{"formula": "Si32C16O48H32 supercell representing OSG (SiCOH) with one CH2 bridge per three oxygen bridges", "case": "reaction Si-C + H2 → Si-H + H-C of one molecule with one Si-C bond, at one 1.86 Å bond picked as typical, with the attacked Si bonded to 2 O and 2 C, and the leaving C to 2 H and 2 Si at angles of 107°, 110° and 115° to the bond, with the molecule beside it, before it reacts", "xc": "r²SCAN+rVV10", "remark": "the glass is a bond-switching model", "Si–C distance (attacked atom to leaving atom) [Å]": 1.86, "Si–H distance (attacked atom to the molecule's attacking atom) [Å]": 3.93, "interatomic distance between the reacting molecule's attacking H and the migrating H [Å]": 0.74, "interatomic distance between the departing C and the migrating H [Å]": 3.71}
{"formula": "Si27C18O45H54 supercell representing low-k OSG (SiCOH) with 2 terminal methyls per 3 Si", "case": "reaction Si-CH3 + CH3OH → Si-OCH3 + CH4 of one molecule with one Si-CH3 bond, at one 1.85 Å bond picked as typical, with the attacked Si bonded to 3 O and 1 C, and the leaving C to 3 H and 1 Si at angles of 111°, 111° and 111° to the bond, with the molecule beside it, before it reacts", "xc": "r²SCAN+rVV10", "remark": "the glass is a bond-switching model", "Si–C distance (attacked atom to leaving atom) [Å]": 1.84, "r(Si_attacked–O_molecule) [Å]": 4.25, "interatomic distance between the reacting molecule's O and the migrating H [Å]": 0.97, "interatomic distance between the departing C and the migrating H [Å]": 3.81}
{"formula": "OSG (SiCOH) with one methyl group per three Si atoms (modeled as Si30C10O55H30)", "case": "reaction Si-CH3 + HF → Si-F + CH4 of one molecule with one Si-CH3 bond, at one 1.83 Å bond picked for a low transition state, with the attacked Si bonded to 3 O and 1 C, and the leaving C to 3 H and 1 Si at angles of 109°, 111° and 113° to the bond, with the molecule beside it, before it reacts", "xc": "r²SCAN+rVV10", "remark": "the glass is a bond-switching model", "Si–C distance (attacked atom to leaving atom) [Å]": 1.83, "r(Si_attacked–F_molecule) [Å]": 3.50, "interatomic distance between the reacting molecule's F and the migrating H [Å]": 0.96, "interatomic distance between the departing C and the migrating H [Å]": 3.05}
{"formula": "hydrogenated amorphous silicon carbide (SiC:H) with 42% H (modelled as Si40C44H60)", "case": "reaction Si-CH3 + H2 → Si-H + CH4 of one molecule with one Si-CH3 bond, at one 1.88 Å bond picked as typical, with the attacked Si bonded to 4 C, and the leaving C to 3 H and 1 Si at angles of 109°, 112° and 113° to the bond, with the molecule beside it, before it reacts", "xc": "r²SCAN+rVV10", "remark": "the glass is a bond-switching model", "Si–C distance (attacked atom to leaving atom) [Å]": 1.88, "Si–H distance (attacked atom to the molecule's attacking atom) [Å]": 3.74, "interatomic distance between the reacting molecule's attacking H and the migrating H [Å]": 0.74, "interatomic distance between the departing C and the migrating H [Å]": 3.53}
{"formula": "hydrogenated amorphous silicon carbonitride (SiCN:H) with 39% H (modelled as Si36N22C28H54)", "case": "reaction Si-CH3 + H2O → Si-OH + CH4 of one molecule with one Si-CH3 bond, at one 1.86 Å bond picked as typical, with the attacked Si bonded to 2 N and 2 C, and the leaving C to 3 H and 1 Si at angles of 110°, 110° and 113° to the bond, with the molecule beside it, before it reacts", "xc": "r²SCAN+rVV10", "remark": "the glass is a bond-switching model", "Si–C distance (attacked atom to leaving atom) [Å]": 1.86, "r(Si_attacked–O_molecule) [Å]": 4.56, "interatomic distance between the reacting molecule's O and the migrating H [Å]": 0.98, "interatomic distance between the departing C and the migrating H [Å]": 4.38}
{"formula": "carbon-doped oxide (SiCOH) with one CH3 per Si (amorphous Si22C22O33H66 model)", "case": "reaction Si-CH3 + NH3 → Si-NH2 + CH4 of one molecule with one Si-CH3 bond, at one 1.84 Å bond picked for a low transition state, with the attacked Si bonded to 3 O and 1 C, and the leaving C to 3 H and 1 Si at angles of 111°, 111° and 112° to the bond, with the molecule beside it, before it reacts", "xc": "r²SCAN+rVV10", "remark": "the glass is a bond-switching model", "Si–C distance (attacked atom to leaving atom) [Å]": 1.84, "r(Si_attacked–N_molecule) [Å]": 4.15, "interatomic distance between the reacting molecule's N and the migrating H [Å]": 1.02, "interatomic distance between the departing C and the migrating H [Å]": 3.42}
{"formula": "a-SiBCN containing 8 at.% H (Si28B24N54C8H10 cell)", "case": "reaction Si-C + HF → Si-F + H-C of one molecule with one Si-C bond, at one 1.9 Å bond picked for a low transition state, with the attacked Si bonded to 3 N and 1 C, and the leaving C to 2 B and 2 Si at angles of 91°, 109° and 118° to the bond, in the product", "xc": "r²SCAN+rVV10", "remark": "the glass is a bond-switching model; the molecule splits at another bond first; the attacked bond doesn't fully break", "Si–C distance (attacked atom to leaving atom) [Å]": 1.97, "r(Si_attacked–F_molecule) [Å]": 1.71, "interatomic distance between the reacting molecule's F and the migrating H [Å]": 2.46, "interatomic distance between the departing C and the migrating H [Å]": 1.14}